Simulation summary

A surface W atom (bonded to 10 W, and to W and Cl of the adsorbate; 0.1 Å above the adsorbate-free surface's top heavy atom; one of 4 alike) beside the adsorbed product of the step WCl4* → WCl3* + Cl* (earlier: WCl5 dissociates at its bond to Cl) on clean W(110) (coverage 0.88 per nm²) was studied in r²SCAN ΔSCF on r²SCAN+rVV10 geometries (remark: its lab check passed, but had no case like this; the product may have lower forms), where its W 4f7/2 binding energy (referenced to the Fermi level, calibrated to one measured line) equals 31.20 eV, its ΔE_B(W 4f7/2) relative to the substrate line equals -0.20 eV, its W 4f7/2 initial-state shift vs. the substrate line equals -0.08 eV and its final-state relaxation term in BE(W 4f7/2) − BE(substrate W 4f7/2) equals -0.12 eV.
A W atom (bonded to 8 W at 2.51 to 3.32 Å and 2 Hf at 3.04 to 3.53 Å; 2.0 Å from the defect's centre; in the electrode's outer plane that the polarization points towards) at an O vacancy (2.0 Å into the orthorhombic Hf0.5Zr0.5O2 from the electrode's outer plane that the polarization points towards) in a stack of orthorhombic-phase Hf0.5Zr0.5O2 layer contacted on both sides by tungsten (001) was studied in r²SCAN ΔSCF (remark: atoms' shifts narrowly missed their lab check; one small model of the interface), where its W 4f7/2 BE (vs. E_F, calibrated to one measured line) equals 30.66 eV and its W 4f BE shift vs. the mean BE inside the defect-free electrode equals -0.30 eV.
Within PBEsol ΔSCF on r²SCAN+rVV10 geometries, a W atom (in C6O5W; bonded to 6 C, and to Al of the surface) of reacted W(CO)6 (split into C6O5W (on Al) and O (on Al)) on clean Al(111) (coverage 0.91 per nm²) (remark: its lab check passed, but had no case like this; its calibration, in a metal, may not carry over; other products may be lower; less sure for a transition metal in a compound) is found to have a W 4f7/2 binding energy (referenced to the Fermi level, calibrated to one measured line) of 31.33 eV.
A W atom (in F5W; bonded to 5 F, and to O of the surface) of the adsorbed product of the step O-H* + WF6 → O-WF5* + HF on GaAs(110), with one OH on each top Ga and one H on each top As (coverage 0.74 per nm²) was studied in r²SCAN ΔSCF on r²SCAN+rVV10 geometries (remark: its lab check passed, but had no case like this; the surface is metastable, as it has a lower form; its calibration, in a metal, may not carry over; the product may have lower forms; less sure, as electrons probably drifted into a level that the hole pulls down; functionals disagree widely; less sure for a transition metal in a compound), where its BE(W 4f7/2) relative to E_vac of the surface prior to adsorption (single-line experimental calibration) equals 41.11 eV.
Within PBEsol ΔSCF on r²SCAN+rVV10 geometries, a W atom (bonded to 6 C) of intact adsorbed W(CO)6 on clean anatase TiO2(101) (coverage 0.86 per nm²) (remark: its lab check passed, but had no case like this; its calibration, in a metal, may not carry over; less sure for a transition metal in a compound) is found to have a BE(W 4f7/2) relative to E_vac of the surface prior to adsorption (single-line experimental calibration) of 37.73 eV.
Within r²SCAN ΔSCF on r²SCAN+rVV10 geometries, a W atom (in Cl3HOW; bonded to O and 3 Cl, and to 3 O of the surface) of the adsorbed product of the step O-WCl4* + H2O → O-WCl3(OH)* + HCl (earlier: WCl5 binds at O-H and loses Cl as HCl) on hydroxylated α-Al2O3(0001), with 15.3 bridging OH per nm² (coverage 0.73 per nm²) (remark: its lab check passed, but had no case like this; its calibration, in a metal, may not carry over; the product may have lower forms; about the mean of a spin-split line; less sure for a transition metal in a compound) is found to have a BE(W 4f7/2) relative to E_vac of the surface prior to adsorption (single-line experimental calibration) of 38.81 eV.
A W atom (bonded to 3 O at 2.07 to 2.29 Å and 6 W at 2.71 to 3.31 Å; bonded to the added O; in the electrode's outer plane) at interstitial O (1.3 Å outside the electrode's outer plane) in a stack of W(110)/a-HfO2/W(110) stack with 6.2 extra O atoms per nm² was studied in r²SCAN ΔSCF (remark: atoms' shifts narrowly missed their lab check; one small model of the interface; the stack has a lower, rebuilt form; includes a wider rearrangement of the stack), where its W 4f7/2 BE (vs. E_F, calibrated to one measured line) equals 31.76 eV and its W 4f BE shift vs. the mean BE inside the defect-free electrode equals 0.68 eV.
A W atom (in C10H24N3W; bonded to 3 N, and to 2 O of the surface) of the adsorbed product of the step O-H* + W(NtBu)2(NMe2)2 → O-W(NtBu)2(NMe2)* + HNMe2 on hydroxylated monoclinic HfO2 (-111) facet with 2.3 terminal OH and 2.3 μ-OH groups per nm² (coverage 0.76 per nm²) was studied in PBEsol ΔSCF on r²SCAN+rVV10 geometries (remark: its lab check passed, but had no case like this; its calibration, in a metal, may not carry over; the product may have lower forms; less sure for a transition metal in a compound), where its BE(W 4f7/2) relative to E_vac of the surface prior to adsorption (single-line experimental calibration) equals 38.39 eV.
Within PBEsol ΔSCF on r²SCAN geometries, a W atom (bonded to 1 O at 2.16 Å, 1 Si at 2.61 Å and 8 W at 2.65 to 3.25 Å; 2.0 Å from the defect's centre; in the electrode's outer plane) at an O vacancy (1.7 Å into the amorphous SiO2 from the electrode's outer plane) in a stack of W(110)/a-SiO2/W(110) stack with 1.8 extra O atoms per nm² (remark: atoms' shifts narrowly missed their lab check; one small model of the interface; the stack has a lower, rebuilt form) is found to have a W 4f7/2 BE (vs. E_F, calibrated to one measured line) of 31.06 eV, a W 4f BE shift vs. the mean BE inside the defect-free electrode of -0.10 eV, an initial-state part of ΔE_B(W 4f) w.r.t. the mean E_B of interior electrode sites with the defect absent of -0.05 eV and a W 4f CLS, final-state part (ref. electrode interior mean, no defect) of -0.05 eV.